crystal	space group	case	functional	bulk modulus [GPa]
orthorhombic Sn2NF4Cl	No. 47	-	PET-MAD-S 1.6 (machine-learned potential)	78
tetragonal YBaCuCrO5	No. 99	-	PET-OMat-S (machine-learned potential)	103
trigonal VMoP2	No. 156	-	PET-OMat-S (machine-learned potential)	185
trigonal ZrSSe	No. 156	-	rev-vdW-DF2	35
rhombohedral SnSi13	No. 146	with the lattice vectors of GeSi13	GFN1-xTB (tight binding)	93
hexagonal SrHg2	No. 191	-	r²SCAN	37
monoclinic Hf2VC3	No. 11	-	PET-OMat-S (machine-learned potential)	244
trigonal ordered Si1.5Ge0.5C	No. 156	-	MACE-MPA-0 (machine-learned potential)	114